| formula | space group | case | functional | remark | result |
|---|---|---|---|---|---|
| monoclinic HfO2 | - | Lu at the Hf position adjacent to Nb at the Hf position, q = -1, S = 1/2, approximately C1 symmetry | DD-PBE0 on HSE06 geometries | - | total spin population on the Hf atoms 0.04 electrons; total spin population on the Lu atoms 0.00 electrons; total spin population on the Nb atoms 0.76 electrons; total spin population on the O atoms 0.20 electrons |
| hexagonal SiC | P6_3mc, #186 | C_Si at the C core of the basal 30° Shockley partial, 4H polytype, Burgers vector 1/3⟨1-100⟩, line along ⟨11-20⟩, glide plane (0001), core structure: glide set, with its core atoms paired along the line, one defect per 12.3 Å of line | HSE06 on r2SCAN geometries | the same calculation in r2SCAN missed its lab check in Si | dislocation binding energy for a Fermi level 0.46 eV above the valence band maximum, positive if attractive 0.64 eV; dislocation binding energy for a Fermi level 2.39 eV above the valence band maximum, positive if attractive 0.64 eV |
| amorphous In-Ga-O with In:Ga = 1:5 | - | O atom (bonded to 3 Ga at 1.84 to 2.25 Å), no defects, quench #6 | r2SCAN with semicore states | such values missed their lab check; a learned potential made the glass | C_Q (e²qQ/h) of ¹⁷O 5.49 MHz |
| monoclinic P21/c ZrO2 with 6.25% cation-site Er doping and 1.56% of O sites vacant for charge compensation | - | epitaxial constraint: polar phase (001), biaxial strain -2%, orientation of lowest energy for this phase, 1 SQS, Zr30Er2O63 | r2SCAN+rVV10 | not checked against measurements | relative energy (polar Pca2_1 film = 0) -12.2 meV per formula unit |
| F diffusion along the Σ3 (110) twist grain boundary in bcc W | - | - | DFT (r2SCAN) | this method missed its lab check | diffusion activation energy along [1-12], including any defect formation 1.02 eV; diffusion activation energy along [1-1-1], including any defect formation 1.05 eV; minimum activation energy over directions, referenced to bulk diffusion 0.06 eV; activation energy in the easiest direction minus the bulk value, plus the segregation energy -1.01 eV |
| cubic AuAl2 | Fm-3m, #225 | N at a vacancy of Au near Au on Al's site | DFT (r2SCAN) | - | ΔV_rel, 192-site supercell -8.6 Å3; shortest defect–Al distance 1.87 Å; Q_Bader(N), defect atom -2.48 e |
| splitting of surface-bound N2H4 into surface-bound NH2NH and H on the iridium (111) surface already carrying 1.9 cyclopentadienyl ligands per square nanometer | - | in-plane cell area 1.61 nm² | harmonic transition-state theory on optB88-vdW//rev-vdW-DF2 | the same calculation in rev-vdW-DF2 missed its lab check on clean surfaces' barriers; the layer has a lower arrangement that the search missed; any barrier to entering the layer is left out | log10(reaction probability per collision from the gas) at 300 °C, site blocking by the layer ignored -0.1 |
| As on the Ga site near the interface of Al2O3 on As-terminated GaAs(001) | - | 2.5 Å from interface 2 on the GaAs side, lower As-terminated GaAs (001) abutting Al2O3, 4×As coordination | hybrid DFT (HSE06) | one site in one model; this method missed its lab check | isotropic As-75 hyperfine coupling constant of the atom with the largest spin density, charge state +1 339.3 MHz |
| sinoite (Si2N2O) | - | B at the Si position adjacent to P at the Si position, charge +1, spin 1/2, about C1 symmetry, nucleus: Si with 1 O at 1.61 Å and 3 N at 1.70 to 1.82 Å, 1.82 Å from the atom with the most spin | r2SCAN on HSE06 geometries | not fully relaxed; the isotropic part lacks core polarization | isotropic ²⁹Si hyperfine parameter A_iso 23.4 MHz; b(²⁹Si) (A∥ = a + 2b) 0.46 MHz |
| hexagonal La2O3 | P-3m1 | Pd migration by the interstitial mechanism, path: the lowest for long-range travel within one plane, charge +2 | DFT (r2SCAN) | a rival form or path lies close; not checked against measurements | diffusion barrier at -1.5% volume change under isotropic (hydrostatic) strain 1.823 eV; diffusion barrier at +1.5% volume change under isotropic (hydrostatic) strain 1.661 eV; migration barrier E_m (ε_biaxial = -2%, (001) plane) 1.578 eV; migration barrier E_m (ε_biaxial = +2%, (001) plane) 1.834 eV; lowest migration barrier over all orientations with uniaxial stress along [100] giving -1% strain 1.739 eV; lowest migration barrier over all orientations with uniaxial stress along [100] giving +1% strain 1.737 eV |
| gas-phase oxidative addition Ir(EtCp)(CO) + NH3 → IrH(EtCp)(NH2)(CO) | - | - | transition-state theory with Eckart tunneling on r2SCAN-D4//ωB97X-D3(BJ) | the same calculation in ωB97M-V missed its lab check on rates; needs a change of spin, so may be far slower; overstated, as the saddle lies below the reactants; may be far slower at low pressure; strong spin-orbit coupling is left out | log10 of the HPL rate coefficient (cm³ molecule⁻¹ s⁻¹) on the singlet PES at 100 °C -9.3; log10 of the HPL rate coefficient (cm³ molecule⁻¹ s⁻¹) on the singlet PES at 200 °C -9.8; log10 of the HPL rate coefficient (cm³ molecule⁻¹ s⁻¹) on the singlet PES at 300 °C -10.4; log10 of the HPL rate coefficient (cm³ molecule⁻¹ s⁻¹) on the singlet PES at 400 °C -10.9 |
| the gas-phase dissociation SeMe(OSiMe3) → Se(OSiMe3) + CH3 | - | - | PBE0-D3(BJ)//ωB97X-D3(BJ) | not checked against measurements | D_0 2.54 eV |
| hydroxylated α-Al2O3(0001), with 15.3 bridging OH per nm² | - | band of the umbrella of CH3 bonded to Si (3 modes per cell) at the reacting site before the step O-SiMe3* + ZnEt2 → O-ZnEt* + SiMe3Et (earlier: SiMe3(NMe2) binds at O-H and loses NMe2 as HNMe2), 1.4 nm² cell | rev-vdW-DF2 | not checked against measurements | surface-normal component of the infrared intensity per cell 27 km/mol |
| tetragonal InAlP2 | P-4m2, #115 | As interstitial | DFT (r2SCAN) | - | Bader charge of the As atom in charge state +3 0.35 e; Bader charge of the As atom in charge state +1 -0.18 e; Bader charge of the As atom in charge state 0 -0.81 e; Bader charge of the As atom in charge state -1 -1.04 e |
| HfSiO4 glass | - | reaction Si-O + CH3OH → Si-OCH3 + H-O of one molecule with one Si-O bond, at one 1.59 Å bond selected for low product energy, attacked Si coordinated by 4 O, leaving O by 1 Si and 1 Hf, Si–O–Hf angle 103° | transition-state theory on r2SCAN+rVV10 | not checked against measurements; a learned potential made the glass; other bonds change too; the search is unsure in glasses with a metal; leaves out any barrier to the bond's final parting; no tunnelling or back reaction | base-10 logarithm of the per-bond reaction rate in s⁻¹ under equilibrium with the gas phase (p = 1 bar, T = 400 °C) -2.0; base-10 logarithm of the per-bond reaction rate in s⁻¹ under equilibrium with the gas phase (p = 1 bar, T = 900 °C) 0.4 |
| adsorbed SiBr3CH3 on Si-terminated Mo5Si3(110) | - | - | RPBE//rev-vdW-DF2 | the same calculation in rev-vdW-DF2 missed its lab check; an adsorbed state has a lower form, perhaps behind a barrier | chemisorption or physisorption energy (negative if bound) 0.28 eV; formation energy relative to CH4(g), SiH4(g), HBr(g) and H2(g) -1.58 eV |
| AlN in the NaCl (B1) structure containing 12.5% lithium and 12.5% tantalum on the metal sites | - | σ = 0, single SQS configuration, Al36Li6Ta6N48 | DFT-LDA | the same calculation in r2SCAN+rVV10 missed its lab check | ΔE relative to wurtzite -81.6 meV per formula unit |
| HfZrO4 | Pc, #7 | Ge at the Hf position, net spin moment: 0 μB for charge 0, 1 μB for charge -1 | hybrid DFT (HSE06) | one charge is never the lowest (negative U); one vibration describes it poorly; the host also self-traps holes; such values missed their lab check | spectral width of the emission at T = 0 K (h⁺ capture, initial q = -1) 0.48 eV |
| surface-hydroxylated m-ZrO2(-111) (4.5 OH_br/nm²) | - | N atom (bonded to 2 C and Sn; one of 2 alike) of intact adsorbed Sn(NMe2)4, surface coverage 0.75 nm⁻² | r2SCAN ΔSCF on r2SCAN+rVV10 geometries | its lab check passed, but had no case like this; a bond of the surface opens | N 1s binding energy (referenced to the vacuum level of the adsorbate-free surface, calibrated to one measured line) 402.08 eV |
| substitutionally Ta-doped HfS2 (P-3m1, 4.17% of Hf sites, 6.2×10²⁰ cm⁻³) | - | bulk layered host, neutral dopants in periodic supercell geometry, lattice held at undoped r2SCAN+rVV10 values, site sym. -3m, w/o SOC | LAK on r2SCAN+rVV10 geometries | not checked against measurements; another form is close in energy, and other methods may prefer it | calculated mean energy of the majority-spin Ta d level in the gap relative to the VBM 1.24 eV; calculated low-energy edge of the majority-spin tantalum d level in the forbidden gap, referenced to the valence band top 1.14 eV; calculated top of the spin-majority Ta d states within the gap relative to the valence band maximum 1.27 eV; fractional occupation of the majority-spin Ta d level within the gap 100 %; localization on Ta of the majority-spin Ta d level in the gap 51 % |
| single Mg adatom on Si(111) with one CH3 on each top Si atom | - | - | DFT (PBEsol) | the same calculation in r2SCAN+rVV10 missed its lab check on metal adatoms | adsorption energy from the free atom, in one structure with a surface group's bond to H opened 0.224 eV |
| cubic NbC | Fm-3m, #225 | Cl interstitial, alternative low-energy site, Cl kicks out a host C atom and occupies its site, coordinated by 6 Nb and 13 C, 0.10 Å from the nearest ideal C position, with host C displaced off-lattice | PBEsol on rescaled r2SCAN geometries | not checked against measurements; the small cell strains the interstitial, raising its energy | energy relative to the most stable r2SCAN site (Cl with 6 Nb and 6 C neighbors, host C displaced off the lattice sites) excluding zero-point energy 0.09 eV |
| Ge | - | substitutional Hg atom, at the measured lattice, charge -1, spin 1/2, about Cs symmetry, nucleus: Ge with 4 Ge at 2.45 Å, 3.94 Å from the atom with the most spin, mean of 2 alike | DD-PBE0 on HSE06 geometries | probably depends on the cell's size; sensitive to the k-mesh; the isotropic part lacks core polarization | ⁷³Ge isotropic HF parameter a -4.59 MHz; ⁷³Ge dipolar hyperfine constant T (A∥ = a_iso + 2T) -1.92 MHz |
| amorphous Ga-Zn-O with Ga:Zn = 1:1 | - | O atom (bonded to 1 Ga and 3 Zn; 3.30 Å from the defect) at an O vacancy holding one H (charge -1; as H on metal; the missing O was bonded to 1 Ga and 2 Zn; nearest metals Zn at 1.5 Å, Zn at 2.1 Å, Ga at 2.7 Å, Ga at 2.9 Å and Ga at 3.4 Å) | HSE06 on r2SCAN geometries | such values missed their lab check; a learned potential made the glass; metals trap two of the electrons | C_Q (e²qQ/h) of ¹⁷O -3.52 MHz |